First-principles data

| formula | space group | functional | remark | result |
|---|---|---|---|---|
| orthorhombic Y2CaTe3 | Immm | r²SCAN+rVV10 | - | volume per atom 30 A^3/atom |
| orthorhombic YTeCl | Pmmn | r2SCAN meta-GGA | - | ΔEf -2.1 eV/atom |
| M'-lutetium tantalate | - | r²SCAN+rVV10 | - | calculated E_gap 4.6 eV |
| tetragonal Fe4VMgSi2 | P4/mmm | PBEsol, Reuss's bound at 300 K | - | PBEsol-calculated K_Reuss at 300 K 217.7 GPa |
| tetragonal AlPmSr2O5 | P4mm | HSE06 hybrid DFT | 4f levels left out | calculated E_gap 4.7 eV |
| hexagonal SnCuLa3S7 | P63 | HSE06 hybrid DFT | - | calculated minimum direct band gap 2.90 eV |
| monoclinic Zn3SbBr3 | Pm | HSE06 hybrid DFT | - | calculated minimum direct band gap 1.53 eV |
| Ni2GaAl2Ge | P-4m2 | r2SCAN meta-GGA | - | net magnetic moment μ 0.0 μ_B/atom |